Simulation summary

Within r2SCAN, from the optical spectrum, Er₆Ni₂Ga [Immm] is found to have a free-carrier plasma energy of 1.81 eV.

Within r2SCAN, from the optical spectrum, Sc7Pd2Te2 [Imm2] is found to have a free-carrier plasma energy of 2.01 eV.